crystal	symmetry	system	theory	remark	E_ord (MLIP-CE, scaled to DFT) [meV per atom]
PdBe4Zn	F-43m	pair: Pd Zn	PET-MAD, in a cluster expansion on structures that the potential relaxed and DFT didn't	not scaled to DFT	50